formula & symmetry & system & functional & remark & result \\
\hline
Ca6Ge2O & Fm-3m & - & SG4 & without LO-TO splitting & highest Γ-point phonon frequency 350 1/cm \\
Li2BaTiO4 & I-42m, tetragonal & uniaxial [001] strain of -0.75% & DFT (PBEsol) & - & static dielectric constant κ 11 \\
LiCoO2 & Pmmn, orthorhombic & - & DFT (PBEsol) & - & DOS within ~0.4 eV of E_F 0.426 states/eV per atom; frequency of the highest optical mode at Γ in the computed cell 627.6 1/cm \\
Ag3Co & I4/mmm & - & PET-OMat-S (machine-learned potential) & not the ground state & modulus of rigidity (Hill average) 26.01 GPa; Young's modulus E in the Hill approximation 71.55 GPa; c11 115.0 GPa; c12 85.46 GPa; c13 86.75 GPa; c33 113.5 GPa \\